Task: estimate the DFT-r2SCAN result for an O atom (bonded to 1 In and 2 Ga at 1.81 to 2.18 Å) in amorphous In-Ga-Zn-O (In:Ga:Zn = 1:2:1) (defect-free, quenched sample 6) (remark: such values missed their lab check; a learned potential made the glass).
Answer: ¹⁷O quadrupolar coupling constant C_Q 4.81 MHz and quadrupolar asymmetry parameter η<sub>Q</sub> 0.75

Q: What does harmonic transition-state theory on optB88-vdW//rev-vdW-DF2 give for the reaction Ti(N(CH3)2)Cl2* → Ti(N(CH3)2)Cl* + Cl* on Si/Ti-terminated Ti5Si3(0001) (remark: the same calculation in rev-vdW-DF2 missed its lab check on barriers; the program warned about an electronic state)?
A: The log10 of the rate constant of the forward reaction in s⁻¹ at 200 °C is 7.9, the log10 of the rate constant of the forward reaction in s⁻¹ at 300 °C is 8.7, the log10 of the rate constant of the forward reaction in s⁻¹ at 400 °C is 9.3 and the log10 of the reverse rate coefficient in s⁻¹ per surface site at 300 °C, for unit coverages of the reacting species is 5.4.

Q: What does optB88-vdW//rev-vdW-DF2 give for the Ni(CH<sub>3</sub>)Cl + H → NiCl + CH<sub>4</sub> reaction with all species adsorbed on Ni(111) (remark: this method puts whole depositions too far uphill)?
A: The Δ<sub>r</sub>E for separately adsorbed species is 0.16 eV.

Task: estimate the PBEsol on HSE06 geometries result for Ta incorporated on the Ti sublattice in rutile TiO<sub>2</sub> in P4<sub>2</sub>/mnm (charge 0, spin 1/2, about C2v symmetry, nucleus: Ti with 6 O at 1.86 to 2.03 Å, 2.86 Å from the atom with the most spin, the higher in isotropic coupling's size of 2 such) (remark: not checked against measurements; the defect's images may have set the spin's place).
Answer: ⁴⁷Ti quadrupolar coupling constant 22.0 MHz

Task: estimate the r2SCAN ΔSCF on r2SCAN+rVV10 geometries result for an F atom (bonded to Si of the surface; F-surface Si 1.59 Å; one of 3 alike) of reacted SF6 (split into F2S (on N) and 4 × F (on Si)) on clean β-Si<sub>3</sub>N<sub>4</sub>(0001) surface (coverage 0.67 per nm²) (remark: not checked against measurements; the surface is metastable, as it has a lower form; other products may be lower).
Answer: F 1s binding energy shift relative to F bonded to S in gas-phase SF<sub>6</sub> -3.36 eV, initial-state component of the F 1s binding energy shift with respect to F bound to S in gaseous SF<sub>6</sub> -1.64 eV and final-state contribution to the F 1s core-level shift relative to F bonded to S in gas-phase SF<sub>6</sub> -1.72 eV

Q: What does B2GP-PLYP-D3(BJ)//ωB97X-D3(BJ) give for the gas-phase ion-pair formation e⁻ + Mn(OH)(acac) → Mn(acac)⁺ + OH⁻ + e⁻ (acac: acetylacetonato) (remark: not checked against measurements)?
A: The thermochemical reaction threshold ΔE(0 K) is 8.82 eV.

Task: estimate the r2SCAN with HSE06 band edges result for Rh incorporated on the Y sublattice in YAl<sub>3</sub>N<sub>4</sub> in Cm (an ordered alloy, with the pure elements as reservoirs) (remark: not checked against measurements).
Answer: ΔH<sub>f</sub> (E<sub>F</sub> = E<sub>VBM</sub> + E<sub>g</sub>/2) 4.72 eV and lowest-formation-energy charge state at midgap 1 e

Q: What does DFT-r2SCAN give for an O atom (bonded to 1 In and 3 Zn at 1.93 to 2.15 Å) in non-crystalline In-Zn oxide of metal composition In:Zn = 1:5 (defect-free, quenched sample 5) (remark: such values missed their lab check; a learned potential made the glass)?
A: The ¹⁷O quadrupolar coupling constant C_Q is -2.45 MHz and the quadrupolar asymmetry parameter η<sub>Q</sub> is 0.44.